First-principles data

DFT (PBE) gives MgZn₅Se₆ [No. 8] an average Se-site bond length (4 nearest neighbors) of 2.505 angstrom.

DFT (PBEsol) gives ordered Cd₀.₇₅Hg₀.₂₅Se [No. 8] an average Se-site bond length (4 nearest neighbors) of 2.639 angstrom.

r2SCAN+D3(BJ) predicts that ZnSeCl [P21/m] has an average Se-site bond length (4 nearest neighbors) of 2.551 angstrom.

DFT (PBEsol) predicts that kieserite-type MgH₂SeO₅ [No. 15] has an average Se-site bond length (4 nearest neighbors) of 1.653 angstrom.